1. Zn2SSe in R3m: PBE0@PBE computed smallest direct gap 3.334 eV
2. tetragonal In2Zn2Se3S in P4/mmm: DFT (r2SCAN) computed band gap 0.0 eV
3. orthorhombic ZrGe2SiO8 in Cmmm, (010) face, film thickness 9.6 Å: DFT (r2SCAN) ionization energy 7.2 eV
4. ZrGeSi4N8 in Pm: DFT (PBE) computed band gap 2.7 eV
5. monoclinic SnIn2SiO7 in Cm: DFT (LDA) volume 13 Å³ per atom
6. trigonal Mo4Se7Te in P3m1, neutral molybdenum-site vacancy (V(Mo)) (site 1 of 4), relative to the pure elements, supercell of 48 atoms: PBE+D3(BJ) formation energy 3.7 eV
7. MoSi2-type Au2Al in I4/mmm, (001) surface, 17.5 Å film: DFT (PBEsol) density of states within about 0.2 eV of the Fermi level 0.252 states/eV per atom
8. beta-H2CdO2: PBE+D3(BJ) computed smallest direct gap 2.045 eV